Calculated properties

Cu2CdSiSe4 in Pmn21, -1% uniaxial strain along [100] by GGA-PBEsol → average volume per atom 21.8 A^3/atom